Pb3In4O12 [P-1] by r2SCAN+rVV10 -> volume 13 Å3/atom